Computed values

bare RuAl (110) substrate, surface Ru atom (bonded to 6 Al and 4 Ru, and to Si and Cl of the adsorbate; 0.2 Å above the adsorbate-free surface's top heavy atom) beside reacted SiMe3Cl (split into C2H6Si (on Ru), CH3 (on Ru) and Cl (on Al and Ru)), at a coverage of 1.00/nm² / RPBE ΔSCF on r2SCAN+rVV10 geometries (remark: its lab check passed, but had no case like this; other products may be lower) / Ru 3d5/2 chemical shift referenced to the substrate's own Ru 3d5/2 line: 0.27 eV